DFT results

InSnCu4 (No. 216) by PBEsol+SOC -> electronic density of states near the Fermi level (within about 0.2 eV) 0.235 states/eV per atom
Mg3HgS3Se (No. 8) by DFT (PBEsol) -> formation enthalpy -1.07 eV/atom
BaSrBiAsO6 (No. 146) by r2SCAN meta-GGA -> atomic volume 14.1 Å³ per atom
Sc3Ir2Ga (No. 123) by PET-OMAD-S (machine-learned potential) -> C44 84.15 GPa, Hill-averaged Poisson ratio 0.381, polycrystalline longitudinal elastic wave velocity vl 4.177 km s⁻¹, speed of sound (shear waves, polycrystal) 1.833 km s⁻¹, ΘD (elastic) 240.2 K
ZrPd2Ga (No. 225) by r2SCAN meta-GGA -> formation enthalpy -0.75 eV/atom
half-Heusler HfRhSb by DFT-LDA -> formation enthalpy -0.98 eV/atom
W4GaC2As (P-6m2) by SOGGA -> formation enthalpy 0.07 eV/atom
Ca3Zn3BiSb2H3 (No. 146) by DFT (PBEsol) -> formation enthalpy -0.52 eV/atom